formula  symmetry  case  functional  remark  principal ¹⁷O hyperfine value (smallest in size) [MHz]  principal ¹⁷O hyperfine value (middle in size) [MHz]  principal ¹⁷O hyperfine value (largest in size) [MHz]  core-polarization part of the isotropic ¹⁷O hyperfine coupling [MHz]
monoclinic ZrO<sub>2</sub>  -  complex formed by F replacing O and Cl replacing O, charge +1, spin 1/2, on the O site with 3 Zr at a mean 2.09 Å and the O site with 3 Zr at a mean 2.09 Å, about C1 symmetry, nucleus: O with 4 Zr at 2.14 to 2.27 Å, 2.17 Å from the atom with the most spin  HSE06 hybrid DFT  -  -3.78  4.96  6.88  0.91
o-HfO<sub>2</sub>  Pca2<sub>1</sub>, orthorhombic  Ta replacing Hf, charge -2, spin 1/2, about C1 symmetry, nucleus: O with 1 Ta at 2.06 Å and 2 Hf at 2.12 to 2.13 Å, 2.06 Å from the atom with the most spin  HSE06 hybrid DFT  this charge is never the stable one; the electron may be partly the host's own  3.46  4.47  -8.63  2.22